DFT results

## Cu4Au2O7 (C2)
r2SCANh results
net magnetic moment μ: 0.00 μB per atom

## RbKCl2 (R-3m)
r2SCAN+rVV10 results
net magnetic moment μ: 0.00 μB per atom

## BaPd3ZnSi4 (Cmcm)
r2SCAN+rVV10 results
net magnetic moment μ: 0.00 μB per atom

## CuFe3O6 (P21)
r2SCAN results
net magnetic moment μ: 0.30 μB per atom

## Au3IrI6 (R-3)
r2SCAN+rVV10 results
net magnetic moment μ: 0.00 μB per atom

## CsMnF4 (P4/mbm)
PBE results
net magnetic moment μ: 0.67 μB per atom

## Sr2BiTe2 (Pmn21)
r2SCAN+rVV10 results
net magnetic moment μ: 0.00 μB per atom

## RbAgCl3 (I4/mmm)
r2SCAN+D3 results
net magnetic moment μ: 0.00 μB per atom

## SrNiRuO6 (P312)
r2SCAN+U results
net magnetic moment μ: 0.22 μB per atom

## MnHAsO3 (P21)
r2SCAN+U results
net magnetic moment μ: 0.00 μB per atom

## NdPb4Sb4 (P3m1)
r2SCAN+rVV10 results
remark: 4f moments left out
net magnetic moment μ: 0.00 μB per atom

## KLuF4 (I41/amd)
r2SCAN results
net magnetic moment μ: 0.00 μB per atom